First-principles data

[PBEsol on r2SCAN+rVV10 geometries] M-phase (P21/c) ZrO2 (001) film with 6 layers of metal ions and vacuum on both sides, 2×1 cell, bare, doped with 2 Dy for Zr and 1 O vacancy per 54 Å² cell, dopants in the outermost cation layer (remark: the same calculation in r2SCAN+rVV10 missed its lab check; includes the doped film's leaving its phase with the dopants in the middle): Dy segregation energy from the middle of the slab, negative values favourable = -0.187 eV per Dy